Simulation summary

With ωB97M-V//PBE0-D3(BJ), we obtain for the gas-phase reaction BiMe2(NEt2) → BiMe2 + NEt2 (remark: not checked against measurements) a bond dissociation enthalpy at 298 K of 170.1 kJ/mol, a Gibbs energy of reaction at 298 K and 1 bar of 113 kJ/mol, a Gibbs energy of reaction at 500 K and 1 bar of 75 kJ/mol and a Gibbs energy of reaction at 700 K and 1 bar of 37 kJ/mol. Calculations on a Ga atom (neighbours O at 1.84, 1.85 and 1.95 Å; H at 1.57 Å; nearest metal Ga at 3.10 Å; 1.57 Å from the defect) at an O vacancy holding one H (charge +1; as H on metal; the missing O was bonded to 2 Ga and 1 Zn; nearest metals Ga at 1.9 Å, Zn at 2.7 Å, Ga at 3.1 Å, Zn at 3.2 Å and Ga at 3.3 Å) in low-density amorphous structure of InGaZnO4 at 5.24 grams per cubic centimetre with r2SCAN (remark: not checked against measurements; a learned potential made the glass; without the cell's charged background, about 0.2 eV higher per unit of positive charge; with the core hole its sign may differ) yield an initial-state Ga 1s binding-energy shift (relative to its element's mean in the defect-free film) of -0.20 eV and an initial-state Ga 1s binding-energy shift (relative to the same atom without the defect) of -0.02 eV. With r2SCAN+rVV10, we obtain for an unsupported (111) nanosheet comprising 8 cationic layers of orthorhombic Pca21-ZrO2 (polar axis [001], H2O-covered surfaces (4 H2O/46 Å² each)) (remark: not checked against measurements) a mean bond length of O bound to 3 cations (at the polarization's positive face) of 2.12 Å, a mean Bader charge of O bound to 3 cations (at the polarization's positive face) of -1.32 e, a mean bond length of O bound to 4 cations (at the polarization's positive face) of 2.21 Å, a mean Bader charge of O bound to 4 cations (at the polarization's positive face) of -1.35 e, a mean bond length of OH bound to 1 cation (at the polarization's positive face) of 2.14 Å and a mean Bader charge of OH bound to 1 cation (at the polarization's positive face) of -0.71 e. Calculations on SiI4 adsorbed on Si-terminated tetragonal MoSi2(112) with rev-vdW-DF2 (remark: an adsorbate has partly split; some starts fell apart, so it may be short-lived) yield a shortest bond from adsorbate I to surface Si of 2.58 Å and a longest I-Si bond length within the adsorbate of 3.09 Å. Calculations on a freestanding HfO2 membrane with (101) faces and 3 cation layers, derived from the tetragonal P42/nmc polymorph (3.6 × 3.6 × 5.2 Å cell setting, bare surfaces, lateral lattice parameters relaxed, areas from the unrelaxed slab) with r2SCAN+rVV10 (remark: this method missed its lab check; the film left that phase as it relaxed, and what it became depends on the search) yield a change from the bulk in the spacing between cation layers 1 and 2 (counted from the surface, mean of both faces) of 3.0 %. With ωB97M(2) with measured sublimation enthalpies, we obtain for the reaction 1/2 [RhCl3]2(g) + 3/2 H2(g) → Rh(s) + 3 HCl(g) (remark: the same calculation in ωB97M-V missed its lab check) a reaction enthalpy at 298 K of -2.28 eV. With HSE06 + Boltzmann transport with a constant mean free path, we obtain for Hg2AsF6 [C2/m, no. 12] (geometry optimized at the r²SCAN level, axis convention a < c < b) (remark: the same calculation in r2SCAN missed its lab check; without dispersion, so weakly bound layers or chains may lie too far apart; so anisotropic that a polycrystal's value can lie far from the mean; numerically unsure, as it hardly conducts in one direction) an ordinary weak-field Hall coefficient at 295 K (negative if electron-like) (averaged over directions) of 21.4 ×10⁻¹⁰ m³/C. Calculations on Ga on Si's site next to interstitial C in diamond cubic Si [Fd-3m] (net spin 0 μB at charge +1 and 1 μB at charge 0, in a metastable form at charge 0) with HSE06 (remark: it has rearranged away from the named sites) yield a transition level above valence band (+1/0) of 0.90 eV and a transition level below conduction band (+1/0) of 0.24 eV. With r2SCAN+rVV10, we obtain for polar orthorhombic (Pca21) ZrO2 with Ga on 6.25% of the cation sites, Sc on 6.25% of the cation sites and compensating vacancies on 3.12% of the O sites (stress-free, one quasi-random Zr28Ga2Sc2O62 cell, uniform polarization reversal with the polar and spacer layers swapping roles) (remark: this method missed its lab check; the polar phase is strongly distorted; real films switch at far lower fields) an intrinsic coercive field from the path's steepest slope (forward) of 6.8 MV/cm and an intrinsic coercive field from the path's steepest slope (backward) of 5.0 MV/cm. Calculations on the reaction MoO2(acac)2 → MoO(acac)2* + O* (MoO2(acac)2 = bis(acetylacetonato)dioxomolybdenum) at a full inhibitor layer of butanethiol (bound by BuSH → C4H9S* + ½ H2; 5.9 per nm²) on bare Mo(110) surface (lateral cell area: 1.54 nm²) with optB88-vdW//r2SCAN+rVV10 (remark: not checked against measurements; from a constrained structure, not a true saddle) yield a transition-state energy (relative to the separated reactants) of 4.76 eV, an activation barrier (from the adsorbed state) of 5.71 eV and a shift of the transition-state energy by the inhibitor (inhibited less uninhibited surface, each at its best site) of 10.42 eV. With r2SCAN+rVV10, we obtain for HfO2:Sn (polar orthorhombic, Pca2_1) with Sn on 3.12% of cation sites and 1.56% of O sites vacant, the vacancies uncompensated (zero external stress, one special quasi-random Hf31SnO63 cell, domain-wall-free switching with interchange of the spacer and polar layers) (remark: another path to the same state is lower) a volume per cation site (at the transition state) of 35.14 Å³ and a computed band gap (at the transition state) of 3.51 eV. With ωB97M(2)//PBE0-D3(BJ), we obtain for the gas-phase reaction AlH2Me → AlH + CH4 (remark: not checked against measurements) an activation enthalpy at 298 K (one step) of 318.7 kJ/mol.